Simulation summary

Formula; Space group; System; Method; Remark; Result
Y2RhSi2; C2/m; -; r2SCAN meta-GGA; -; mean atomic volume 20 A^3/atom
Ba2NdAlO5; P2_1; (001) face; r²SCAN+rVV10; -; surface energy per unit area 1.2 J/m2
Sm3AuO6; P-1; -; r²SCANh; 4f moments left out; magnetic moment per atom 0.0 μ_B/atom
Zr4Al2S; I-42d; spin-orbit: if heavy; phonons alone in r²SCAN, at 300 K; -; "ρph(300 K) from r2SCAN with any SOC correction 97.99 micro-ohm cm; r2SCAN electron mean free path at 300 K, including any spin-orbit correction 2.5 nm"